DFT results

According to RPBE, InAs (F-43m) (in tension along [111], other stresses relaxed) has a true stress at 1% elongation of 0.76 GPa, a true stress at 2.5% elongation of 1.88 GPa, a true stress at 5% elongation of 3.63 GPa, a true stress at 7.5% elongation of 5.14 GPa, a true stress at 10% elongation of 6.35 GPa and a true stress at 12.5% elongation of 7.14 GPa.